{"formula": "Mg2GeSiO6", "sg": "P21/c", "case": "neutral Si vacancy, 40-atom cell", "xc": "optB88-vdW", "M_tot per cell [Bohr magnetons]": 4, "highest spin moment of any atom [Bohr magnetons]": 0.434}
{"formula": "Ti₃La₄O₁₂", "sg": "R3̄", "case": "Sc_Ti center (site 2 of 2), on 1 of 6 sublattice sites", "xc": "r²SCAN+D3(BJ)-ATM", "M_tot per cell [Bohr magnetons]": 0.996, "highest spin moment of any atom [Bohr magnetons]": 0.241}
{"formula": "PdSrF₆", "sg": "R3̄", "case": "Hᵢ[0] center, 32-site supercell", "xc": "r2SCAN meta-GGA", "M_tot per cell [Bohr magnetons]": 1, "highest spin moment of any atom [Bohr magnetons]": 0.652}
{"formula": "ceria (CeO₂)", "case": "C_O center, 2.5% C doping", "xc": "SCAN+rVV10", "M_tot per cell [Bohr magnetons]": 2, "highest spin moment of any atom [Bohr magnetons]": 0.732}
{"formula": "MoV₂TiO₁₀", "sg": "P4", "case": "Vac_O[0] center (next to 1 Mo), 28-site supercell", "xc": "TM", "M_tot per cell [Bohr magnetons]": 1.998}
{"formula": "GaInP₂", "sg": "R3̄m", "case": "Cd_In center, on 1 of 8 sublattice sites", "xc": "HSE06 hybrid DFT", "remark": "doubtful", "M_tot per cell [Bohr magnetons]": 0.000, "highest spin moment of any atom [Bohr magnetons]": 0.000}
{"formula": "MgCdS2", "sg": "P-4m2", "case": "Cu substituting for Mg, 1 in 8", "xc": "r2SCAN meta-GGA", "M_tot per cell [Bohr magnetons]": 1, "highest spin moment of any atom [Bohr magnetons]": 0.455}
{"formula": "InScY₂N₄", "sg": "C2/m", "case": "V_Y[0] center (site 1 of 2), 32-site supercell", "xc": "DFT (PBEsol)", "remark": "doubtful: the moment doesn't fit the electron count, so bands are partly filled on this k-mesh", "M_tot per cell [Bohr magnetons]": 2.221, "highest spin moment of any atom [Bohr magnetons]": 0.260}